Computed values

Calculations on the second transition state in the aqueous cleavage of the Si-N bond of Si(OH)2F-NHSiH3 (a cluster model of silicon nitride) by HF with H3PO4 (3 further explicit waters, etchant at 1 mol/L, its parts already together, associative path; at this point: Si-F forms and H transfer) with B3LYP-D4/C-PCM yield a Si-N distance (bond to the leaving group) of 1.880 Å, a magnitude of the imaginary frequency of 118 cm-1, a Si-F distance (forming bond) of 2.431 Å and an angle between the forming bond and the bond to the leaving group of 180 degrees.